orthorhombic NiIr<sub>2</sub>Sc<sub>3</sub> (Cmmm) by PBEsol => D(E) averaged from about 0.2 eV below to about 0.2 eV above E<sub>F</sub> 0.473 states/eV per atom, G<sub>H</sub> 56.21 GPa, Hill-averaged Young's modulus 150.8 GPa, ħω_p (directional average) 4.791 eV, direction-averaged ρλ 12.82 10⁻¹⁶ Ω m², ν (Hill average) 0.341
tetragonal FePtCa<sub>2</sub>N (P4/mmm) by r2SCAN => net magnetic moment μ 0.6 μB per atom